Calculated properties

hydroxylated monoclinic HfO2(-111), with 2.3 terminal OH and 2.3 bridging OH per nm², after adding 3.1 HF per nm², one impact of a neutral 25 eV Ar atom, 0° off-normal, 0 K slab, initial line of flight 0.31 Å from Hf (z = 2.1 Å) and 1.68 Å from O (z = 1.6 Å), depth z positive into the slab from the outermost host atom
functional: r2SCAN molecular dynamics
remark: one trajectory, not a mean
potential energy gain after 125.1 fs: 8.11 eV
potential energy gain after 287.1 fs: 5.67 eV

pristine Si(100) in the p(2×2) asymmetric-dimer structure, one impact of a neutral 25 eV Cl atom, θ = 0° from the surface normal, impact parameter b = 1.79 Å (Si, top layer) and 0.84 Å (Si, depth 1.4 Å), T_slab = 0 K, depth = 0 at the topmost host atom, negative above
functional: r2SCAN molecular dynamics
remark: one trajectory, not a mean
potential energy gain after 0.8 fs: -0.78 eV
potential energy gain after 6.1 fs: -1.28 eV
potential energy gain after 11.3 fs: -2.05 eV
potential energy gain after 16.5 fs: -2.61 eV
potential energy gain after 21.6 fs: -0.94 eV
potential energy gain after 27.2 fs: 2.47 eV

initially clean Cu(111) with 6.1 Br atoms added per nm², recoil ejection of CuBr from the surface, collective kick of the CuBr unit (shared ligands in) along the surface normal, outward, 9 Cu–Cu and 2 Br–Cu bonds to the surface, Cu at −2.03 Å relative to the highest atom, 0.66 nm² cell, 0 K, one 6.232 eV trajectory
functional: r2SCAN molecular dynamics
potential energy gain after 20.69 fs: 0.67 eV
potential energy gain after 36.86 fs: 1.28 eV
potential energy gain after 59.95 fs: 2.00 eV
potential energy gain after 81.25 fs: 2.70 eV
potential energy gain after 106.4 fs: 3.31 eV
potential energy gain after 131.56 fs: 3.64 eV

chlorinated α-Al2O3(0001), with 5.1 terminal Cl and 5.1 bridging OH per nm², recoil ejection of OH from the surface, 10.66 eV of recoil energy imparted along the outward normal to the entire OH moiety, attached via 3 O–Al bonds with its O lying 2.63 Å beneath the topmost atom, 1.37 nm² simulation cell, 0 K, single run
functional: r2SCAN molecular dynamics
potential energy gain after 4.97 fs: 1.02 eV
potential energy gain after 10.11 fs: 3.11 eV
potential energy gain after 16.09 fs: 5.63 eV
potential energy gain after 24.46 fs: 6.75 eV
potential energy gain after 36.46 fs: 7.07 eV
potential energy gain after 49.96 fs: 8.10 eV

initially clean W(110) with 28.3 H atoms added per nm², recoil ejection of WH from the surface, 11.28 eV outward normal kick, whole WH moiety, anchored by 10 W-W and 4 W-H back-bonds, W 1.73 Å below the highest atom, 0.85 nm² cell, 0 K, 1 trajectory
functional: r2SCAN molecular dynamics
potential energy gain after 16.19 fs: 1.12 eV
potential energy gain after 31.8 fs: 2.60 eV
potential energy gain after 50.73 fs: 4.43 eV
potential energy gain after 71.3 fs: 5.50 eV
potential energy gain after 96.99 fs: 6.58 eV
potential energy gain after 130.39 fs: 8.01 eV

AlN(10-10), with one OH on each top Al and one H on each top N, recoil ejection of NH from the surface, kick along the outward normal to the group NH as a whole, which has 3 N-Al bonds to the surface and whose N lies 2.25 Å below the highest atom, 0.93 nm² cell at 0 K, one trajectory after a recoil of 10.84 eV
functional: r2SCAN molecular dynamics
potential energy gain after 95.75 fs: 9.25 eV
potential energy gain after 124.25 fs: 9.00 eV
potential energy gain after 145.25 fs: 9.04 eV

reconstructed β-Si3N4(0001) without any termination, one impact of a neutral 5 eV Cl atom, 0° off-normal, 0 K slab, initial line of flight 1.78 Å from N (z = 0.8 Å) and 0.46 Å from Si (z = 1.9 Å), depth z positive into the slab from the outermost host atom
functional: r2SCAN molecular dynamics
remark: the total energy wasn't well conserved; one trajectory, not a mean
potential energy gain after 80.2 fs: 1.01 eV
potential energy gain after 97.5 fs: -0.26 eV
potential energy gain after 115 fs: -0.62 eV
potential energy gain after 136.6 fs: -0.45 eV
potential energy gain after 189.9 fs: -0.05 eV
potential energy gain after 232 fs: 0.25 eV